Task: estimate the hybrid DFT (HSE06) result for an isolated sheet of NbS2 (niobium(IV) sulfide) (cell parameters taken from MoS2).
Answer: theoretical E_gap 0.0 eV

Q: What does HSE03 give for Cs2TeCl3Br3 in R3m?
A: The theoretical E_gap is 2.8 eV.

Q: What does DFT-PBE give for ZrTi3N4 in R-3m?
A: The theoretical E_gap is 0.0 eV.

Task: estimate the HSE06@PBE result for β-trilithium nitride (+0.75% biaxial strain parallel to (10-10)).
Answer: theoretical E_gap 2.3 eV
When unstrained Li3N (P6/mmm) is measured, the band gap is 2.2 eV (300 K).

Task: estimate the HSE06@PBE result for AlPO4 (aluminium orthophosphate) in I-4 (-1.5% biaxial strain parallel to (001)).
Answer: theoretical E_gap 7.7 eV
When unstrained AlPO4 (phase not stated) is measured, the optical gap is 8.1 eV.

Q: What does DFT (r2SCAN) give for Cs2PdF6 in Fm-3m?
A: The theoretical E_gap is 2.7 eV.

Q: What does DFT-PBEsol give for BaSrHfTiO6 in Pmm2?
A: The theoretical E_gap is 2.6 eV.

Task: estimate the GW (G0W0 from PBE) result for NaLi2H3 in P-3m1 (under uniaxial strain of +2% in the [11-20] direction).
Answer: theoretical E_gap 5.7 eV

Q: What does DFT-PBEsol give for LiMgPt4 in P-6 (+2.4% biaxial strain parallel to (0001))?
A: The theoretical E_gap is 0.0 eV.

Q: What does DFT (r2SCAN) give for SnSi2O6 in C2?
A: The theoretical E_gap is 4.1 eV.

Task: estimate the WC result for Ta2O5 in Pmmn (+2% biaxial strain in the (100) plane).
Answer: theoretical E_gap 2.4 eV
Experimentally, unstrained Ta2O5 (phase not stated) has a band gap of 4.2 eV (300 K).

Task: estimate the GFN1-xTB (tight binding) result for HfTi3O8 in P2 (+1% biaxial strain in the (001) plane).
Answer: theoretical E_gap 1.8 eV